First-principles data

We ran r²SCAN+rVV10 on the reaction C4H11O3Si* + H2 → Si(nBu)(OH)3 + H* at a full inhibitor layer of butyltrihydroxysilane (bound by Si(nBu)(OH)3 → SiC4H11O3* + H*; 2.8 per nm²) on methylated amorphous SiO₂ with 2.8 Si-CH₃/nm² and 1.4 OH/nm² (model of SiOCH) (in-plane cell area 1.45 nm²) (remark: one patch of a glass that a learned potential made; the slab may have a lower form) and found that its length of the new H-Si bond in the product is 1.48 Å.